hexagonal AlHf2 [P6_3/mmc, No. 194] | PBEsol | formation energy: -0.28 eV atom⁻¹
monoclinic InZnRbAs2 [C2/m, No. 12] | r2SCAN | formation energy: -0.48 eV atom⁻¹
Nb2MoSi2 [P4/mbm] | HSE06 | formation energy: -0.65 eV atom⁻¹
Mg2GaAl2InO8 [Cm] | LAK (remark: doubtful: it includes the strain energy of another functional's geometry) | formation energy: -2.76 eV atom⁻¹